Simulation summary

[transition-state theory on optB88-vdW//r2SCAN+rVV10] W(110) (clean surface), reaction [C6H17NSi2]H* + Hf(NMe2)4 → [C6H17NSi2]Hf(NMe2)3* + HNMe2 (Hf(NMe2)4 = tetrakis(dimethylamido)hafnium) at a full inhibitor layer of hexamethyldisilazane (bound by SiMe3(NHSiMe3) → Si2C6H18N* + ½ H2; 2.0 per nm²), in-plane cell area 1.48 nm², pressure of the gas 10 Pa (remark: not checked against measurements; with estimated vibrations): Arrhenius activation energy of the reaction from the adsorbed state (250 °C) = 0.56 eV, log10 of the rate constant of the reaction from the adsorbed state in s⁻¹ (250 °C) = 3.1, log10 of the reverse rate constant in s⁻¹ (250 °C) = 4.7, log10 of the reaction probability per collision (250 °C) = -9.4
[transition-state theory on r2SCAN+rVV10] Ru(0001) (clean surface), reaction Hf(NMe2)4 → C8H23HfN4* + H* (by C-H scission; Hf(NMe2)4 = tetrakis(dimethylamido)hafnium) at a full inhibitor layer of HCOOH (bound by HCOOH → CHO2* + ½ H2; 7.6 per nm²), less one molecule per cell,, in-plane cell area 1.57 nm², pressure of the gas 10 Pa (remark: not checked against measurements; the inhibitors move aside, over an unknown barrier; with estimated vibrations): Arrhenius activation energy of the reaction from the adsorbed state (250 °C) = 0.30 eV, log10 of the prefactor of the reaction from the adsorbed state in s⁻¹ (250 °C) = 8.6, log10 of the rate constant of the reaction from the adsorbed state in s⁻¹ (250 °C) = 5.7, log10 of the reverse rate constant in s⁻¹ (250 °C) = 7.2, log10 of the reaction probability per collision (250 °C) = -5.3